Crystal & Symmetry & Theory & Bulk-to-shear modulus ratio & Longitudinal sound velocity v$_L$ [km s⁻¹] & Transverse speed of sound [km s⁻¹] & Debye velocity [km s⁻¹] & Debye temperature [K] & Glass limit of κ$_{lat}$ [W/(m·K)] \\
\hline
Ga2 Mn1 Mo1 O8 & Cmmm & r2SCAN+U & 1.95 & 7.73 & 4.26 & 4.75 & 653 & 1.9 \\